First-principles data

| Compound | Symmetry | Method | Result |
|---|---|---|---|
| FrCuSb2S4 | C2/c, #15 | r2SCAN+rVV10 | energy above hull 9 meV/atom; density 4.92 g/cm³; formation energy with spin-orbit coupling -0.586 eV/atom |
| RbMgMoF6 | Imma, #74 | r2SCAN+U | energy above hull 0.0 meV/atom; density 3.64 g/cm³ |